Computed values

r²SCAN+rVV10 run on Mg-doped polar orthorhombic HfO₂ (Pca2₁) with Mg on 3.12% of cation sites and charge-compensating vacancies on 1.56% of O sites, clamped to the polar phase's (001) plane at +3% biaxial strain, in its own lowest orientation, one quasi-random Hf31MgO63 cell finished: unit-cell volume per cation site = 34.27 Å³, (σ_xx + σ_yy)/2 with z along the plane normal, tensile positive = 8.7 GPa
r²SCAN+rVV10 run on GaN (wurtzite), Mg content 25% and Sn content 25% of cation sites, stress-free, one quasi-random Ga24Mg12Sn12N48 cell finished: unit-cell volume per cation site = 25.09 Å³, c/a ratio = 1.611, ū (cell-averaged internal parameter) = 0.3795
r²SCAN+rVV10 run on polar orthorhombic (Pca21) HfO2 with Sc on 6.25% of the cation sites and W on 3.12% of the cation sites, stress-free, one quasi-random Hf29Sc2WO64 cell finished: unit-cell volume per cation site = 32.98 Å³, avg. polar displacement of anions vs. ideal fluorite lattice sites = 0.283 angstrom
r²SCAN+rVV10 run on Y-doped polar orthorhombic ZrO₂ (Pca2₁) with Y on 6.25% of cation sites and charge-compensating vacancies on 1.56% of O sites, clamped to the polar phase's (001) plane at -2% biaxial strain, in its own lowest orientation, one quasi-random Zr30Y2O63 cell finished: unit-cell volume per cation site = 34.14 Å³, (σ_xx + σ_yy)/2 with z along the plane normal, tensile positive = -1.3 GPa
r²SCAN+rVV10 run on Pca2_1 ZrO₂:(Gd,Ge) with 6.25% Gd and 3.12% Ge on the cation sublattice and 1.56% charge-compensating V_O on the O sublattice, stress-free, one quasi-random Zr29Gd2GeO63 cell finished: unit-cell volume per cation site = 34.28 Å³, avg. polar displacement of anions vs. ideal fluorite lattice sites = 0.243 angstrom
r²SCAN+rVV10 run on cubic rocksalt (B1) AlN with 16.7% lutetium substitution on the cation sublattice, stress-free, one quasi-random Al40Lu8N48 cell finished: unit-cell volume per cation site = 18.37 Å³
r²SCAN+rVV10 run on In,Ta:HfO₂, orthorhombic Pbcn, 3.12% In + 3.12% Ta on cation sites, stress-free, one quasi-random Hf30InTaO64 cell finished: unit-cell volume per cation site = 36.42 Å³
r²SCAN+rVV10 run on Sc-doped polar orthorhombic Hf₀.₅Zr₀.₅O₂ (Pca2₁) with Sc on 6.25% of cation sites and charge-compensating vacancies on 1.56% of O sites, (001) film at -1% biaxial strain, one quasi-random Hf15Zr15Sc2O63 cell, uniform polarization reversal through the tetragonal structure finished: volume per cation at the transition state = 33.03 Å³, theoretical VBM–CBM gap (at the transition state) = 4.36 eV
r²SCAN+rVV10 run on Er-doped polar orthorhombic HfO₂ (Pca2₁) with Er on 6.25% of cation sites and charge-compensating vacancies on 1.56% of O sites, stress-free, one quasi-random Hf30Er2O63 cell finished: unit-cell volume per cation site = 33.45 Å³, avg. polar displacement of anions vs. ideal fluorite lattice sites = 0.273 angstrom
r²SCAN+rVV10 run on wz-AlN with O impurities on 6.25% of anion lattice sites, compensated by vacancies on 2.08% of cation lattice sites, (0001) film at +2% biaxial strain, Al47N45O3 cell finished: unit-cell volume per cation site = 21.27 Å³, c/a ratio = 1.548, ū (cell-averaged internal parameter) = 0.3884, (σ_xx + σ_yy)/2 with z along the plane normal, tensile positive = 8.5 GPa
r²SCAN+rVV10 run on Pb-doped polar orthorhombic Hf₀.₅Zr₀.₅O₂ (Pca2₁) with Pb on 6.25% of cation sites and charge-compensating vacancies on 3.12% of O sites, stress-free, one quasi-random Hf15Zr15Pb2O62 cell, uniform polarization reversal with oxygen crossing the cation planes, through Pbcm finished: volume per cation at the transition state = 33.13 Å³, theoretical VBM–CBM gap (at the transition state) = 3.35 eV
r²SCAN+rVV10 run on antipolar orthorhombic (Pbca) ZrO2 with Ca on 3.12% of the cation sites and compensating vacancies on 1.56% of the O sites, clamped to the polar phase's (111) plane at -1% biaxial strain, in its own lowest orientation, one quasi-random Zr31CaO63 cell finished: unit-cell volume per cation site = 33.58 Å³, (σ_xx + σ_yy)/2 with z along the plane normal, tensile positive = -2.6 GPa
r²SCAN+rVV10 run on wurtzite Al0.83Sc0.17N with Y on 2.08% of the cation sites, stress-free, one quasi-random Al39Sc8YN48 cell finished: unit-cell volume per cation site = 22.16 Å³, c/a ratio = 1.573, ū (cell-averaged internal parameter) = 0.3867
r²SCAN+rVV10 run on Sc- and Nb-codoped o-ZrO₂ (Pca2₁), Sc at 12.5% and Nb at 12.5% of the cation sublattice, stress-free, one quasi-random Zr24Sc4Nb4O64 cell, uniform polarization reversal with the polar and spacer layers swapping roles (remark: another path to the same state is lower) finished: volume per cation at the transition state = 35.57 Å³, theoretical VBM–CBM gap (at the transition state) = 3.93 eV
r²SCAN+rVV10 run on layered hexagonal (held flat) AlN with Sc on 25% of the cation sites, clamped to the wurtzite phase's (0001) plane at +3% biaxial strain, one quasi-random Al36Sc12N48 cell finished: unit-cell volume per cation site = 20.65 Å³, c/a ratio = 1.307, (σ_xx + σ_yy)/2 with z along the plane normal, tensile positive = -10.4 GPa
r²SCAN+rVV10 run on Hf₀.₅Zr₀.₅O₂ in the antipolar Pbca structure with a cation-site Ge doping level of 6.25%, clamped to the polar phase's (001) plane at -2% biaxial strain, in its own lowest orientation, one quasi-random Hf15Zr15Ge2O64 cell finished: unit-cell volume per cation site = 32.40 Å³, (σ_xx + σ_yy)/2 with z along the plane normal, tensile positive = -5.9 GPa